{"formula": "rhombohedral CdGa4As4S", "sg": "R3m", "xc": "HSE06 + SOC", "a-axis Seebeck coefficient αa (undoped, T = 600 K) [μV K⁻¹]": -626, "a-axis Seebeck coefficient αa (undoped, T = 900 K) [μV K⁻¹]": -456, "intrinsic c-axis thermopower at 600 K [μV K⁻¹]": -1043, "intrinsic c-axis thermopower at 900 K [μV K⁻¹]": -708}